Simulation summary

the aqueous cleavage of the Si-O bond of Si(OSiH3)2(CH3)-OSiH3 (a cluster model of a low-k organosilicate) by HF2⁻ with NH4⁺ (3 further explicit waters, etchant at 1 mol/L, its parts already together, associative path) was studied in ωB97M-V/SMD//B3LYP-D4 (remark: this method missed its lab check), where its reactant-complex free energy at 25 °C, referenced to the free reactants equals 34.6 kJ mol⁻¹, its free energy of the adduct intermediate relative to the isolated reactants at 25 °C equals 64.2 kJ mol⁻¹ and its relative Gibbs energy of the post-reaction complex (25 °C, separated reactants as zero) equals 36.6 kJ mol⁻¹.
the aqueous cleavage of the Si-O bond of SiF2-O in the ring SiF2O(SiH2O)3 (a cluster model of SiO2) by HF2⁻ (plus 3 explicit H2O, etchant conc. 1 M, proceeding associatively) was studied in LC-ωPBE-D3(BJ)/SMD//B3LYP-D4 (remark: this method missed its lab check), where its reactant-complex free energy at 25 °C, referenced to the free reactants equals 23.8 kJ mol⁻¹, its ΔG of TS1 for Si-F bond formation at 25 °C with respect to the separate reactants equals 31.5 kJ mol⁻¹, its ΔG of the first intermediate (adduct) vs. separated reactants at 25 °C equals -1.9 kJ mol⁻¹, its G(TS2) − G(separated reactants) at 25 °C (TS2: Si–F formation + 2 H transfers) equals 25.6 kJ mol⁻¹, its G_rel of intermediate 2 (adduct, 25 °C, reference: reactants at infinite separation) equals 3.1 kJ mol⁻¹ and its Gibbs energy of the third reaction intermediate (adduct) minus the summed Gibbs energies of the individual reactants at 25 °C equals -3.4 kJ mol⁻¹.